ωB97M-V/SMD//B3LYP-D4 run on the aqueous cleavage of the Si-N bond of Si(NHSiH3)F2-NHSiH3 (a cluster model of silicon nitride) by H2F3⁻, 3 further explicit waters, etchant at 1 mol/L, associative path (remark: this method missed its lab check; rough, as its top isn't a saddle; ωB97M-V's Si-N barriers are far below those from measured etch rates) finished: gas-phase electronic part of the Gibbs energy barrier at 25 °C = 25.9 kJ/mol, continuum solvation part of the Gibbs energy barrier at 25 °C = 46.9 kJ/mol, zero-point part of the Gibbs energy barrier at 25 °C = -13.3 kJ/mol, thermal enthalpy part of the Gibbs energy barrier at 25 °C = 2.4 kJ/mol, entropic (-TΔS) part of the Gibbs energy barrier at 25 °C = -7.5 kJ/mol
RPBE on r2SCAN geometries run on B atom inserted into amorphous Ni50Zr50, relaxed from the largest voids, mean over sites (remark: the same calculation in r2SCAN missed its lab check; a learned potential made the glass; single hops understate the barrier to diffusion) finished: barrier of the easiest single hop = 0.84 eV
r2SCAN ΔSCF on r2SCAN+rVV10 geometries run on bare zinc-blende ZnS(110), surface Zn atom (bonded to 2 S, and to 2 Cl of the adsorbate; 0.3 Å below the adsorbate-free surface's top heavy atom) beside reacted SiCl4 (split into Cl3Si (on S and Zn) and Cl (on Zn)), coverage 0.82 per nm² (remark: its lab check passed, but had no case like this; its calibration, in a metal, may not carry over; other products may be lower) finished: core-level Zn 2p3/2 binding energy (from the vacuum level of the adsorbate-free surface, calibrated to one measured line) = 1027.82 eV
r2SCAN on HSE06 geometries run on tetragonal strontium titanate, Ti-site Ni, charge -1, spin 1/2, about C1 symmetry, nucleus: Ti with 6 O at 1.89 to 2.04 Å, 3.89 Å from the atom with the most spin (remark: not checked against measurements; some of the distortion may be the host's own; the sign means little, as η is near 1) finished: quadrupole coupling eQVzz/h of ⁴⁷Ti = 4.87 MHz
ωB97X-D3(BJ) run on gas-phase protolysis TiCp(OH)2Cl + H2O → TiCp(OH)3 + HCl finished: activation entropy at 298 K and 1 bar (from separated reactants, singlet path) = -172.5 J/(mol K), zero-point contribution to the activation enthalpy (from separated reactants, singlet path) = 7.9 kJ/mol
transition-state theory on HSE06-D3(BJ)//r2SCAN+rVV10 run on clean GaN(10-10), reaction Ga(CH3)3(g) → Ga(CH3)2* + CH3* (dissociative adsorption; Ga(CH3)2 goes to the N atom and CH3 to the B atom) at two bonded surface atoms (bare B and bare N), 1.32 nm² cell (remark: r2SCAN+rVV10 missed its lab check on barriers) finished: log10 of the rate of crossing the barrier in s⁻¹ (from the gas at 1 Torr, per free site, 700 °C) = 2.1, log10 of the rate of crossing the barrier in s⁻¹ (from the gas at 1 Torr, per free site, 900 °C) = 1.6, log10 of the rate of crossing the barrier in s⁻¹ (from the gas at 1 Torr, per free site, 1100 °C) = 1.3, log10 of the rate constant of crossing the barrier in s⁻¹ (from the adsorbed state, 700 °C) = 8.0, log10 of the rate constant of crossing the barrier in s⁻¹ (from the adsorbed state, 900 °C) = 8.8, log10 of the rate constant of crossing the barrier in s⁻¹ (from the adsorbed state, 1100 °C) = 9.3
r2SCAN+rVV10 run on vacancy-compensated Eu-doped Pca2₁ ZrO2, Eu on 6.25% of cation sites and vacancies on 1.56% of O sites, stress-free, one quasi-random Zr30Eu2O63 cell, uniform polarization reversal with the polar and spacer layers swapping roles (remark: 4f levels left out) finished: volume per cation site (at the transition state) = 34.37 Å³, calculated band gap (at the transition state) = 4.36 eV
r2SCAN ΔSCF on r2SCAN+rVV10 geometries run on bare α-Al2O3(0001), In atom (bonded to 3 Cl, and to 3 O of the surface) of intact adsorbed InCl3, coverage 0.73 per nm² (remark: not checked against measurements) finished: core-level In 3d5/2 binding-energy shift (relative to In bonded to 3 Cl in gaseous InCl3) = -2.06 eV, initial-state part of the In 3d5/2 shift (relative to In bonded to 3 Cl in gaseous InCl3) = -0.90 eV, final-state (screening) part of the In 3d5/2 shift (relative to In bonded to 3 Cl in gaseous InCl3) = -1.16 eV
ωB97X-D3(BJ) run on gas-phase abstraction Rh(EtCp)(CO)2 + F → Rh(cyclo[C(CH2CH2)CHCHCHCH])(CO)2 + HF finished: C-H distance (reacting bond in the first reactant) = 1.10 Å, C-H Mayer bond order (reacting bond in the first reactant) = 0.97, Hirshfeld charge on the Rh in the first reactant = 0.21 e, Hirshfeld charge on the C at the reaction site in the first reactant = -0.12 e
r2SCAN-D4/SMD//B3LYP-D4 run on Si–N bond cleavage in SiF3-NHCH3 (a cluster model of SiCN) by H3PO4 in aqueous solution, 3 further explicit waters, etchant at 1 mol/L, an alternative to the lowest path found, associative path (remark: this method missed its lab check; rough, as a constrained structure stands in for a saddle; ωB97M-V's Si-N barriers are far below those from measured etch rates) finished: Gibbs energy barrier at 25 °C (largest rise from the reactants or any minimum reached first) = 70.1 kJ/mol
HSE06 run on cuprite cuprous oxide, Cu-site Mg, net spin 1 μB at charge 0 and 0 μB at charge -1, in a metastable form at charge -1 (remark: it has rearranged away from the named sites; one charge would lose its carrier to a band; such barriers missed their lab check, and real ones can be far lower) finished: classical capture barrier from the configuration-coordinate curves (electron capture at charge 0) = 0.09 eV, Marcus capture barrier (electron capture at charge 0) = 0.09 eV
PBEsol run on amorphous phase of Ni45Al30N25, melt-quenched, begun with parallel moments (remark: its elements have begun to separate, so it may depend on the cell's size; a learned potential made the glass) finished: mean size of an atom's magnetic moment = 0.00 μB, largest size of an atom's magnetic moment = 0.45 μB
optB88-vdW//rev-vdW-DF2 run on Co(CO)3(NO)(ads) → Co(CO)2(NO)(ads) + CO(ads) on the Si-terminated (111) surface of CoSi2 at a CH3 precoverage of 5.4 nm⁻², 1.12 nm² cell (remark: the same calculation in rev-vdW-DF2 missed its lab check on clean surfaces' barriers; the surface itself rearranges) finished: activation barrier from the adsorbed reactant = 0.61 eV
LAK on r2SCAN geometries run on amorphous Ga-Zn oxide (Ga:Zn = 5:1), O atom (bonded to 2 Ga and 1 Zn; 3.68 Å from the defect) at interstitial H (charge +1; as a hydroxyl; nearest metals Ga at 2.4 Å, Ga at 2.4 Å, Ga at 2.4 Å, Ga at 2.5 Å and Ga at 2.9 Å) (remark: such values missed their lab check; a learned potential made the glass) finished: quadrupole coupling C_Q of ¹⁷O = 5.17 MHz
PBEsol on HSE06 geometries run on diamond cubic silicon, complex of a Te substitutional and a Ga substitutional, charge 0, spin 1/2, about C3v symmetry, nucleus: Si with 4 Si at 2.35 to 2.36 Å, 3.65 Å from the atom with the most spin, mean of 6 alike (remark: the cell is far too small for this state; sensitive to the k-mesh) finished: net spin on the atom (in its Voronoi cell) = 0.011 electrons
DD-PBE0 on HSE06 geometries run on monoclinic hafnium oxide, complex of O-site S and Hf-site Mg, charge +1, spin 1/2, on the O site with 3 Hf at a mean 2.08 Å, about C1 symmetry, nucleus: O with 4 Hf at 2.12 to 2.37 Å, 3.14 Å from the atom with the most spin (remark: this charge is never the stable one) finished: isotropic ¹⁷O hyperfine coupling a = -5.81 MHz, axial ¹⁷O hyperfine coupling b (A∥ = a + 2b) = -4.14 MHz, quadrupole coupling eQVzz/h of ¹⁷O = -1.03 MHz, net spin on the atom (in its Voronoi cell) = 0.029 electrons